Calculated properties

Be4NbY2S in R-3m; DFT-r2SCAN; shear modulus 80 GPa; Young's modulus 192 GPa
BeIr3Ni2 in P4/mmm; DFT-r2SCAN; shear modulus 165 GPa; Young's modulus 413 GPa
ScTh2H6 in I4/mmm; r²SCAN+rVV10; shear modulus 36 GPa; Young's modulus 97 GPa
AcGdO3 in Pnma; DFT-r2SCAN; shear modulus 60 GPa; Young's modulus 156 GPa